Simulation summary

Q: What does r²SCAN give for Ni$_{2}$(PO$_{4}$)F (P2$_{1}$/c)?
A: The mass density is 4.13 g/cm³, the E$_{compound}$ − E$_{competing}$ phases is 21 meV/atom and the cohesion energy is 5.07 eV/atom.

Task: estimate the r2SCAN+rVV10 result for Rb$_{3}$Ag$_{2}$GaSeS$_{3}$ (P2$_{1}$/c).
Answer: mass density 3.95 g/cm³ and cohesion energy 3.33 eV/atom